Simulation summary

NbRh3Zn2 [Cmmm] by r²SCAN => electrons per atom (filled shells, Nb 4d) 4.1, band centre from the Fermi level (filled shells, Nb 4d) -3.77 eV, electrons per atom (filled shells, Rh 4d) 8.5, band centre from the Fermi level (filled shells, Rh 4d) -3.10 eV, electrons per atom (filled shells, Zn 3d) 10, band centre from the Fermi level (filled shells, Zn 3d) -7.43 eV
Ba5PtAg2O [Cmc21] by r²SCAN => electrons per atom (filled shells, O 2p) 5.3, band centre from the Fermi level (filled shells, O 2p) -3.62 eV
Zr4Ir7Ga6 [Im-3m] by r²SCAN => electrons per atom (filled shells, Zr 4d) 2.9, band centre from the Fermi level (filled shells, Zr 4d) -2.96 eV, electrons per atom (filled shells, Ir 5d) 7.9, band centre from the Fermi level (filled shells, Ir 5d) -3.04 eV, electrons per atom (filled shells, Ga 4s) 1.1, band centre from the Fermi level (filled shells, Ga 4s) -7.20 eV
CsPb(BF4)3 [Cm] by r²SCAN => electrons per atom (filled shells, B 2p) 0.8, band centre from the valence band top (filled shells, B 2p) -4.42 eV, electrons per atom (filled shells, F 2p) 5.5, band centre from the valence band top (filled shells, F 2p) -2.21 eV
Na3Pb2PaSe6 [C2/m] by r²SCAN+rVV10 => electrons per atom (filled shells, Pb 6s) 1.9, band centre from the valence band top (filled shells, Pb 6s) -6.67 eV, electrons per atom (filled shells, Pb 6p) 1.6, electrons per atom (filled shells, Pa 6d) 2.8, electrons per atom (filled shells, Pa 5f) 1.7, band centre from the valence band top (filled shells, Pa 5f) -1.17 eV
Y6Cu2Zn [Immm] by r²SCAN => electrons per atom (filled shells, Y 4d) 2.2, band centre from the Fermi level (filled shells, Y 4d) -1.29 eV, electrons per atom (filled shells, Cu 3d) 9.7, band centre from the Fermi level (filled shells, Cu 3d) -3.44 eV, electrons per atom (filled shells, Zn 3d) 9.9, band centre from the Fermi level (filled shells, Zn 3d) -6.94 eV
SnGeS2 [Pmm2] by r²SCAN => electrons per atom (filled shells, S 3p) 4.5, band centre from the Fermi level (filled shells, S 3p) -4.10 eV
Ca2TiPt3Ge4 [P-4m2] by r²SCAN => electrons per atom (filled shells, Ge 4p) 3.1, band centre from the Fermi level (filled shells, Ge 4p) -3.36 eV